DFT results

[LDA] cubic Laves phase NbCr₂, neutral niobium-site vacancy, simulation box of 24 atoms (remark: doubtful): density of states N(E) averaged over approximately EF ± 0.4 eV = 0.979 states/eV per atom
[rSCAN] InGaSb₂ (R3m), tellurium-on-antimony substitution (next to 4 In), 25% Te-doped (remark: doubtful): density of states N(E) averaged over approximately EF ± 0.4 eV = 0.339 states/eV per atom
[LDA] ZrTi4N5 (I4/m): density of states N(E) averaged over approximately EF ± 0.4 eV = 0.407 states/eV per atom
[r²SCAN] Ti₄HgPbC₂ (P6̄m2), bismuth-on-lead substitution, substituted fraction x = 1/4: density of states N(E) averaged over approximately EF ± 0.4 eV = 0.482 states/eV per atom
[vdW-DF] HfMoC (P31m), Si substituting for C (site 1 of 2), 1 in 9: density of states N(E) averaged over approximately EF ± 0.4 eV = 0.578 states/eV per atom
[AM05] Ti₂V₄TaNbSi₈ (Amm2): density of states N(E) averaged over approximately EF ± 0.4 eV = 0.613 states/eV per atom
[r2SCAN+rVV10] NbWMo2S8 (Pmm2), As substituting for S (next to 1 Mo and 2 Nb), 1 in 16: density of states N(E) averaged over approximately EF ± 0.4 eV = 0.294 states/eV per atom
[GGA-PBEsol] CuVSSe (Pmm2), cadmium-on-vanadium substitution, 25% Cd-doped: density of states N(E) averaged over approximately EF ± 0.4 eV = 0.403 states/eV per atom, spin polarisation of the electronic states near the Fermi level = 94.48 %, total magnetization of the cell = 5 Bohr magnetons, largest atomic spin magnetic moment = 1.889 Bohr magnetons